[optB88-vdW//rev-vdW-DF2] Br-precovered Mo(110) (6.2 Br per nm²) with adsorbed CO, 1.12 nm² cell (remark: the same calculation in rev-vdW-DF2 missed its lab check on clean surfaces): adsorption energy E_ads (negative = bound) = -1.86 eV, change in adsorption energy relative to the clean surface (positive = weaker binding) = 0.05 eV
[rev-vdW-DF2] CH₃CHCHN(CH₃)CH₃ on Al-terminated Ni₂Al₃(10-11) (remark: this method missed its lab check): adsorption energy E_ads (negative = bound) = -2.20 eV, ΔE_form with CH₄, NH₃ and H₂ gases as the energy reference = 2.79 eV
[RPBE-D3//r²SCAN+rVV10] MeOH adsorbed on bare zinc-blende ZnS(110), coverage 0.82 per nm², intact (remark: the same calculation in r2SCAN+rVV10 missed its lab check): adsorption energy (negative if bound) = -0.81 eV
[r²SCAN+rVV10] RuCp2 adsorbed on α-cristobalite SiO2(101) with 4.9 Cl per nm², coverage 0.61 per nm², intact (remark: not checked against measurements): adsorption energy (negative if bound) = -0.47 eV
[HSE06-D3//r²SCAN+rVV10] SiH3(NMe2) adsorbed on bare 4H-SiC(11-20), coverage 0.93 per nm², intact (remark: the same calculation in r2SCAN+rVV10 missed its lab check; at best metastable, as a reacted form is lower in r2SCAN+rVV10): adsorption energy (negative if bound) = -2.02 eV
[rev-vdW-DF2//r²SCAN+rVV10] Cl2 adsorbed on amorphous HfO2 with 6.7 F per nm², coverage 0.84 per nm², intact (remark: not checked against measurements; one small patch, and a learned potential made the glass; the surface is metastable, as it has a lower form): adsorption energy (negative if bound) = -0.55 eV
[r²SCAN+rVV10] Si₂Cl₆ on fluorinated r-SnO₂(110) with terminal and bridging F densities of 4.7 and 4.7 nm⁻², coverage 0.78 per nm², intact (remark: not checked against measurements; depends on the slab's thickness; at best metastable, as a reacted form is lower in r2SCAN+rVV10): adsorption energy (negative if bound) = -0.64 eV
[rev-vdW-DF2] SiBr3CH3 adsorbed on Si-terminated Mo5Si3(110) (remark: this method missed its lab check; an adsorbed state has a lower form, perhaps behind a barrier): adsorption energy E_ads (negative = bound) = -0.49 eV, ΔE_f [CH₄(g)/SiH₄(g)/HBr(g)/H₂(g) reference] = -2.73 eV
[r²SCAN+rVV10//rev-vdW-DF2] Ni(CH₂CHCH₂)₂(ads) on NiSi₂(111) (Si-term., 5.2 CH₃/nm² preadsorbed), 1.15 nm² cell (remark: the same calculation in rev-vdW-DF2 missed its lab check on clean surfaces): adsorption energy E_ads (negative = bound) = -1.90 eV, change in adsorption energy relative to the clean surface (positive = weaker binding) = 1.27 eV
[rev-vdW-DF2//r²SCAN+rVV10] O₂ adsorbed on the clean GaSb(110) surface, coverage 0.63 per nm², intact (remark: the same calculation in r2SCAN+rVV10 missed its lab check; a bond of the surface opens): adsorption energy (negative if bound) = -1.64 eV
[rev-vdW-DF2] cyclo[CH2CH2CH2CH2CH2] adsorbed on Sc/Si-terminated ScSi(010) (axes c < a < b) (remark: this method missed its lab check): adsorption energy E_ads (negative = bound) = -0.57 eV, formation energy relative to CH₄(g) and H₂(g) = 2.89 eV
[RPBE//rev-vdW-DF2] C2H4 adsorbed on Al/Cu-terminated θ-CuAl2(101) (remark: the same calculation in rev-vdW-DF2 missed its lab check): adsorption energy E_ads (negative = bound) = 0.09 eV, formation energy relative to CH₄(g) and H₂(g) = 2.52 eV